{"compound": "ZrF4* on Al-terminated D0₂₃ (tI16) ZrAl3(110)", "method": "r2SCAN+rVV10//rev-vdW-DF2", "remark": "the same calculation in rev-vdW-DF2 missed its lab check on binding energies", "Gibbs adsorption energy within the harmonic approximation at 200 °C and 10 Pa [eV]": -1.20, "Gibbs adsorption energy within the harmonic approximation at 300 °C and 10 Pa [eV]": -0.93, "Gibbs adsorption energy within the harmonic approximation at 400 °C and 10 Pa [eV]": -0.65}
{"compound": "Cu(hfac)(cod) adsorbed on Al/Cu-terminated θ-CuAl2(101)", "system": "cod: 1,5-cyclooctadiene, hfac: hexafluoroacetylacetonate", "method": "optB88-vdW//rev-vdW-DF2", "remark": "the same calculation in rev-vdW-DF2 missed its lab check on binding energies", "Gibbs adsorption energy within the harmonic approximation at 200 °C and 10 Pa [eV]": -1.20, "Gibbs adsorption energy within the harmonic approximation at 300 °C and 10 Pa [eV]": -0.89, "Gibbs adsorption energy within the harmonic approximation at 400 °C and 10 Pa [eV]": -0.58}
{"compound": "AlH2Cp adsorbed on Al-terminated NiAl(100)", "method": "rev-vdW-DF2", "remark": "this method missed its lab check on binding energies; an adsorbate's ring lies on the surface, and has nearly left its metal", "Gibbs adsorption energy within the harmonic approximation at 200 °C and 10 Pa [eV]": -1.92, "Gibbs adsorption energy within the harmonic approximation at 300 °C and 10 Pa [eV]": -1.60, "Gibbs adsorption energy within the harmonic approximation at 400 °C and 10 Pa [eV]": -1.27}
{"compound": "SiH3I adsorbate on the Co/Si-terminated CoSi2(110) facet", "method": "RPBE//rev-vdW-DF2", "remark": "the same calculation in rev-vdW-DF2 missed its lab check on binding energies", "Gibbs adsorption energy within the harmonic approximation at 200 °C and 10 Pa [eV]": 0.69, "Gibbs adsorption energy within the harmonic approximation at 300 °C and 10 Pa [eV]": 0.95, "Gibbs adsorption energy within the harmonic approximation at 400 °C and 10 Pa [eV]": 1.20}
{"compound": "HF on Al-terminated Ni2Al3(10-11)", "method": "r2SCAN+rVV10//rev-vdW-DF2", "remark": "the same calculation in rev-vdW-DF2 missed its lab check on binding energies", "Gibbs adsorption energy within the harmonic approximation at 200 °C and 10 Pa [eV]": 0.52, "Gibbs adsorption energy within the harmonic approximation at 300 °C and 10 Pa [eV]": 0.72, "Gibbs adsorption energy within the harmonic approximation at 400 °C and 10 Pa [eV]": 0.93}